Calculated properties

According to r2SCAN+rVV10//rev-vdW-DF2, COOH adsorbed on the MeCp-precovered Ru(0001) surface (1.9 MeCp/nm²) (1.59 nm² of surface per periodic cell) (remark: the same calculation in rev-vdW-DF2 missed its lab check on clean surfaces; the clean surface's cell may differ in width) has a ΔE_ads relative to the clean surface (positive = weaker adsorption) of -0.19 eV.
According to rev-vdW-DF2, MoCp2Cl2 adsorbed on Mo(110) precovered with 9.1 O per nm² (1.75 nm² of surface per periodic cell) (remark: this method missed its lab check on clean surfaces; an adsorbed state may be short-lived; it may split as it lands; it binds differently on the clean surface) has a ΔE_ads relative to the clean surface (positive = weaker adsorption) of 0.75 eV.
According to rev-vdW-DF2, H2O_ad on the iridium (211) facet already bearing Cp ligands at a surface density of 1.6 nm⁻² (1.82 nm² of surface per periodic cell) (remark: this method missed its lab check on clean surfaces; the clean surface's cell may differ in width) has a ΔE_ads relative to the clean surface (positive = weaker adsorption) of 0.08 eV.